Simulation summary

[DFT-PBEsol] Al4 Nb1 Rh1 Ti2 (Pmmm, No. 47): Debye temperature from elastic constants = 459.6 K
[DFT-PBEsol] Ba2CeRuO6 (Fm-3m): bulk elastic modulus = 153 GPa
[hybrid DFT (HSE06)] Au1 Co1 Cu1 Sn1 (P3m1, No. 156), at 5 GPa: calculated energy band gap = 0.00 eV
[hybrid DFT (HSE06)] Al1 O1 Sc3 (P63/mmc, No. 194): lowest optical-branch frequency at the BZ center (negative for an imaginary mode) = 106.7 cm-1
[DFT (r2SCAN)] Sr2NiCuP2 (P-6m2): average volume per atom = 20.3 Å³ per atom
[DFT-PBEsol] bismuth tantalate (Cm, No. 8): lowest optical-branch frequency at the BZ center (negative for an imaginary mode) = 84.75 cm-1, average electronic part of the relative permittivity = 5.313, static refractive index n(0) averaged over directions = 2.305
[hybrid DFT (HSE06)] Al2SbAs (P4/mmm) (remark: doubtful): lowest optical-branch frequency at the BZ center (negative for an imaginary mode) = -102.1 cm-1
[DFT-PBEsol] Cu3S2 (R32), on the lattice of Pd3S2: direction-averaged Drude plasma frequency = 2.630 eV, Drude ħω_p (ab-plane component) = 2.839 eV, c-axis Drude plasma frequency = 2.153 eV, mean ρ0 × λ over crystal directions = 12.40 10⁻¹⁶ Ω m², in-plane ρλ product = 10.54 10⁻¹⁶ Ω m², ρ0λ along c = 19.13 10⁻¹⁶ Ω m²
[r2SCAN+rVV10] O10 Pb4 Zr3 (I4/mmm, No. 139), cell parameters taken from Ba4Zr3O10: calculated minimum vertical band gap = 2.463 eV
[DFT-PBEsol] Au4 Ba2 In1 Mg1 Zn4 (C2/m, No. 12): E_f = -0.46 eV/atom
[MACE-MPA-0 (machine-learned potential)] Sr4 Tl1 Zn1 (P4/mmm, No. 123): Voigt–Reuss–Hill shear modulus = 12.81 GPa, polycrystalline Young's modulus (Hill) = 31.85 GPa, elastic constant C11 = 42.54 GPa, elastic constant C12 = 7.55 GPa, elastic constant C13 = 14.04 GPa, elastic constant C33 = 30.50 GPa
[hybrid DFT (HSE06)] RbKNaAs (P63mc): theoretical density = 2.668 g/cm³, average distance from each atom to its closest neighbor = 3.333 Å, lattice constant a = 5.383 Å, length of lattice vector c = 11.04 Å, mean bond length between the As site and its 3 nearest neighbours = 3.108 Å